DFT results

The Al–F complex (Al$_{Ga}$–F$_{N}$) in gallium nitride (GaN) (charge +1, spin 1/2, about Cs symmetry, nucleus: Ga with 4 N at 1.94 to 1.95 Å, 3.13 Å from the atom with the most spin, mean of 2 alike) was studied in PBEsol on HSE06 geometries (remark: this charge is never the stable one; the sign means little, as η is near 1), where its ⁶⁹Ga quadrupole coupling constant equals -3.71 MHz.